{"compound": "BaCuBi", "space_group": "I41md", "system": "(110) surface, 5.0 Å film", "method": "HISS", "electron affinity [eV]": 3.09}
{"compound": "Mg3IrAu2", "space_group": "P4/mmm", "system": "(110) face, d_slab = 8.8 Å", "method": "optB86b-vdW", "remark": "doubtful", "density of states within about 0.2 eV of the Fermi level [states/eV per atom]": 0.450}